DFT results

free-standing pristine monolayer h-BN / r²SCAN+rVV10 / highest occupied level relative to vacuum: -6.04 eV / E_LUMO − E_vac: -0.84 eV
Zn adatom on free-standing 1L 1H-MoS₂ with a MoS6 nanopore (one Mo and all six S bonded to it absent), as-landed position, N_sheet = 74 with PBC / r²SCAN+rVV10 / E_HOMO − E_vac (atom side): -5.91 eV / E_LUMO vs. vacuum level on the side with the atom: -5.52 eV
one Mn atom on free-standing monolayer 1T-ZrS2 with two S vacancies, one in each face and as close as they can be, where it lands, in a periodic sheet of 46 atoms / HSE06+rVV10 on r²SCAN+rVV10 geometries (remark: the spin state depends on the k-mesh) / E_HOMO − E_vac (atom side): -5.07 eV / E_LUMO vs. vacuum level on the side with the atom: -4.74 eV
one Sb atom on free-standing pristine monolayer GaSe, where it lands, in a periodic sheet of 64 atoms / r²SCAN+rVV10 / E_HOMO − E_vac (atom side): -5.48 eV / E_LUMO vs. vacuum level on the side with the atom: -3.61 eV